{"compound": "low-density amorphous InGaZnO4 (mass density 4.75 g/cm³) containing an H_i defect", "system": "S7 (168-atom structural model)", "method": "HSE06 (relaxed in HSE06)", "remark": "a learned potential made the glass; not checked against measurements; the RPA puts such levels lower in energy", "transition level below conduction band (+1/-1, between each charge's most stable site, counting only the hydride at -1) [eV]": -0.60, "transition level below conduction band (+1/-1, between each charge's most stable site) [eV]": -0.02}